Task: estimate the r²SCAN result for Ti5C4O in R-3m.
Answer: absorption of a small sphere in water (400 to 700 nm) 12 μm²/μm³ and absorption of a small sphere in water (700 to 1350 nm) 9.9 μm²/μm³